revPBE gives In$_{2}$Ga$_{2}$PSb$_{3}$ [No. 5] (remark: doubtful: it includes the strain energy of another functional's geometry) a formation enthalpy of -0.17 eV per atom. PBE gives the (001) surface of MoOSe [P213] (5.6 Å film) (remark: doubtful: it includes the strain energy of another functional's geometry) an E$_{surf}$ of -0.28 J/m^2. PBE gives Co on the Fe site in Li$_{2}$InFeO$_{4}$ [No. 22] (1 in 4) a lattice constant a of 5.969 angstrom and a b-axis length of 5.975 angstrom. LDA predicts that a (001)-oriented surface of Ni$_{3}$Sn$_{2}$Bi$_{2}$ [No. 12] (15.6 Å film) has a N(E) within ~0.2 eV of E$_{F}$ of 0.517 states/eV per atom. When ZnSe (F-43m) is measured, the surface energy is 0.6 J/m² ((110) face, fracture energy, fracture experiments). r2SCAN predicts that the (11-20) surface of wurtzite ZnSe [P63mc] (4.0 Å film) has an E$_{surf}$ of 0.32 J/m^2. PBE predicts that Zr$_{4}$PtPd$_{3}$Si$_{3}$Ge [No. 6] has an avg. distance from Si to its 9 NNs of 2.684 angstrom and an avg. distance from Ge to its 9 NNs of 2.721 angstrom. PBE predicts that a neutral missing Ti atom in TiNbSiGe [No. 8] (32-atom cell, from the pure elements) has an E$_{form}$ of 2.10 eV. PBEsol gives Sc$_{2}$AlGaO$_{6}$ [No. 146] (remark: doubtful: the cell and its end members may not have kept one structure) a ΔE$_{mix}$ vs. R32 ScGaO$_{3}$ and R32 ScAlO$_{3}$ of -2.553 meV per atom. LDA predicts that HfZrS4 [C2/m] has a computed E$_{gap}$ of 0.55 eV. LDA gives GaBi [No. 129] (remark: doubtful: it includes the strain energy of another functional's geometry) a formation enthalpy of 0.07 eV per atom. PBE predicts that LiSc$_{2}$Ga$_{2}$ [No. 127] has a bulk modulus K of 61 GPa. PBEsol predicts that monoclinic HfO$_{2}$ has a shortest interatomic distance of 2.048 angstrom. PBEsol predicts that InAlPAs [No. 160] has a lattice constant a of 4.073 angstrom, a lattice parameter c of 20.08 angstrom, a mass per unit volume of 4.277 g/cc, a nearest-neighbor distance averaged over all atoms of 2.472 angstrom and a shortest interatomic distance of 2.446 angstrom. Experiment gives TaC (Fm-3m) a formation enthalpy of -35 kcal/mol (298 K). RPBE predicts that rock-salt TaC [Fm-3m] (remark: doubtful: it includes the strain energy of another functional's geometry) has a formation enthalpy of -0.62 eV per atom. PBE predicts that a (100)-oriented surface of CdMnS$_{2}$ [No. 31] (4.1 Å film) has a maximum spin magnetic moment on a single atom of 4.059 μ_B. r2SCAN gives a (11$\bar{2}$0)-oriented surface of SrAlGe [No. 187] (12.9 Å film) a N(E) within ~0.2 eV of E$_{F}$ of 0.318 states/eV per atom.